1. Ba2ZnZrTe5 [Cmc2_1]: r2SCAN+rVV10 band center ε_5s − E_VBM of occupied Te states -10.52 eV, Te 5p electron count per atom (filled states) 5.0, band center ε_5p − E_VBM of occupied Te states -2.02 eV
2. BaPdAgSb2 [I-4m2]: r2SCAN+rVV10 R at λ = 450 nm 47 %, R at λ = 550 nm 46 %, R at λ = 633 nm 44 %, R at λ = 650 nm 44 %
3. Zr2Mn2Si2C [C2/m]: r2SCAN electric field gradient Vzz at Zr -2.07 ×10²¹ V/m², asymmetry parameter of the electric field gradient at Zr 0.58, unsigned quadrupole coupling constant (QCC) of Zr 8.82 MHz, max. NQR freq. (Zr) 2.50 MHz, electric field gradient Vzz at Mn -3.47 ×10²¹ V/m², asymmetry parameter of the electric field gradient at Mn 0.70
4. MgRuCl6 [P-31m]: r2SCAN+rVV10 calculated minimum vertical gap between the valence and conduction bands 0.56 eV
5. LaRhIn2 [Cmcm]: r2SCAN worst-axis resistivity scaling figure of merit ρ0 × λ 22.0 ×10⁻¹⁶ Ω m²
6. BaAs2Te2Se6 [P-1]: r2SCAN+rVV10 distance to the convex hull 110 meV per atom, crystal binding energy relative to isolated atoms 3.12 eV atom⁻¹, mass density 5.06 g/cm^3, formation energy E_f calculated with spin–orbit coupling (SOC) -0.425 eV atom⁻¹
7. BiMgRuO6 [P-31c]: r2SCAN size of the spin moment per ruthenium atom with spin-orbit interaction included 1.37 μB
8. C17H16ClN3O2 [P-1]: r2SCAN+rVV10 hole effective mass along a direction 4° from [01−1] 4.1 m_0, mh* (6° from a) 9.9 m_0
9. olshanskyite (Ca2[B3O3(OH)6](OH)·3H2O): r2SCAN bulk modulus 53 GPa
10. Cs2PbBr6 [Fm-3m]: r2SCAN+rVV10 electric field gradient Vzz at Cs 0.00 ×10²¹ V/m², electric field gradient Vzz at Pb 0.00 ×10²¹ V/m², electric field gradient Vzz at Br 38.3 ×10²¹ V/m², asymmetry parameter of the electric field gradient at Br 0.00, unsigned quadrupole coupling constant (QCC) of Br 286 MHz, max. NQR freq. (Br) 143 MHz
11. ScVRu2 [P4/mmm]: r2SCAN DOS at the Fermi level 0.29 per eV per atom
12. CrAmCmHfO6 [F-43m]: r2SCAN+U shortest Cr–O distance 1.94 Å, shortest Hf–O distance 2.03 Å, shortest Am–O distance 2.81 Å, Cm–O nearest-neighbor distance 2.81 Å
13. La8P4S3 [C2/m]: r2SCAN+rVV10 shortest La–P distance 2.92 Å, shortest La–S distance 2.97 Å
14. CsAu3Se2 [P-3m1]: r2SCAN+rVV10 shifted to the HSE06 gap n∞ 2.55, ε∞ 6.48, refractive index at 589 nm 2.79, zero-frequency electronic birefringence Δn(0) 0.121, optical birefringence at 589 nm 0.203, threshold energy for direct absorption of 1 per micrometer 2.66 eV
15. CaPtAgAl5 [Imm2]: r2SCAN colour parameter L* 81, CIE a* -3, CIELAB yellow-blue coordinate b* -3, colour coordinate C* (CIELAB) 4
16. C10H10N2O3 [P-1]: HSE06 calculated band gap 3.05 eV
17. MgIn2S4 [I-42m]: r2SCAN+rVV10 electron effective mass m* 0.24 m_0
18. Rb2CdThO4 [P2/m]: r2SCAN energy separation between the two highest valence bands 0.00 eV
19. YPd14Bi [P4/mmm]: r2SCAN Fermi-level density of states g(EF) in the presence of SOC 1.04 per eV per atom
20. CaScSe2 [P4/nmm]: r2SCAN free-carrier plasma frequency 3.19 eV, √⟨v_F²⟩ 5.08 ×10⁵ m/s, ρ0λ product 25.7 ×10⁻¹⁶ Ω m², plasma frequency along the direction where it is lowest 0.82 eV, maximum Drude plasma frequency 3.86 eV, best-axis ρλ 17.8 ×10⁻¹⁶ Ω m²
21. SrNi3(CO3)4 [R32]: r2SCAN+U Weiss temperature θW 1.4 K
22. Ag4Au4Bi [I4/mmm]: r2SCAN worst-axis resistivity scaling figure of merit ρ0 × λ 14.3 ×10⁻¹⁶ Ω m²
23. La2IrAu [P2_1/m]: r2SCAN colour parameter L* 74, CIE a* 0.00, CIELAB yellow-blue coordinate b* -3, colour coordinate C* (CIELAB) 3
24. K3Ti(O2)2F3 [Cmcm]: r2SCAN shear elastic modulus 19.3 GPa, elastic modulus (E) 49.8 GPa, Poisson's ratio 0.29, mass density 2.81 g/cm^3, modulus of hydrostatic compression 39.2 GPa, universal anisotropy index A^U 0.45